r²SCAN run on Ti4W2Ge5 (titanium tungsten germanide) (space group Ibam, No. 72) finished: electric field gradient V_zz at W = -24.8 ×10²¹ V/m², asymmetry parameter of the electric field gradient at W = 0.77